GGA-PBEsol run on YLaSeS [R3m, no. 160] finished: K_0 = 87 GPa
SevenNet-0 (machine-learned potential) run on Ga3NiSc3Ge2 [P-62m, no. 189] finished: K_0 = 92 GPa
MACE-MPA-0 (machine-learned potential) run on BiSnIn2Cu4 [Pmm2, no. 25] finished: K_0 = 65 GPa
PET-OMat-S (machine-learned potential) run on Ni6Pt2Co3Fe [Immm, no. 71] finished: K_0 = 182 GPa
r²SCAN run on SnNi2Sr2Si3 [Cm, no. 8] finished: K_0 = 81 GPa
PET-OMAD-S (machine-learned potential) run on La3Y2GaSe4 [Cm] finished: K_0 = 63 GPa
PET-OMAD-S (machine-learned potential) run on Y6P2SbAs3 [Cm, no. 8] finished: K_0 = 80 GPa
SevenNet-0+D3(BJ) (machine-learned potential) run on ordered Cd0.5Hg0.5Se [Cm, no. 8] finished: K_0 = 49 GPa